HSE06+D3 predicts that triclinic Si$_{2}$S$_{3}$Se (space group P1) (chemically ordered, Cm) has an a of 5.638 angstrom, a b-axis lattice constant of 5.608 angstrom, a unit cell dimension c of 6.505 angstrom, a volumetric mass density of 2.356 g/cm³ and a mean nearest-neighbour distance of 2.151 angstrom.